Computed values

Calculations on Ba2Sr2Ni8V7MoO32 [P1] with r2SCAN+U yield a volume per atom of 12.2 A^3/atom.

With HSE06, we obtain for Cs2WNBr5 [I4mm] a volume per atom of 36.1 A^3/atom.